[PBE+D3(BJ)] NbW3S8 [P-6m2], -1% uniaxial strain along [0001]: DOS near EF (about ±0.4 eV) = 0.187 states/eV per atom, strain energy per atom = 0.500 meV atom⁻¹, uniaxial stress (tension positive) = -0.732 GPa
[PBEsol] Ca2Ni6P5 [I4/mmm], at 4 GPa: DOS near EF (about ±0.4 eV) = 0.531 states/eV per atom
[RPBE] LaCeRu2Sn2 [P-6m2]: DOS near EF (about ±0.4 eV) = 1.174 states/eV per atom
[r2SCAN+D3(BJ)] B6N5Sb [Amm2]: DOS near EF (about ±0.4 eV) = 0.130 states/eV per atom